At the r2SCAN+rVV10 level, the reaction InCH3(g) → InCH3* (adsorption of a growth species) on H-covered AlN(000-1) (H on three top atoms in four, 1.00 nm² cell) (remark: charges from the smooth valence density) shows a Bader charge of the adsorbed In atom of 0.46 e and a Bader charge of the adsorbed C atom of -0.36 e.